Computed values

RuO4 [C2/c] by DFT-LDA => volume 13.2 Å³/atom
intermetallic RuNiCuAl [P4mm] by DFT (PBEsol) => formation enthalpy -0.07 eV atom⁻¹
Hf₄MgN₂O [P-6m2] by LAK (remark: doubtful: it includes the strain energy of another functional's geometry) => formation enthalpy -1.45 eV atom⁻¹
palladium nickel silicide PdNi₂Si₂ [I4/mmm] by DFT (PBEsol) => formation enthalpy -0.36 eV atom⁻¹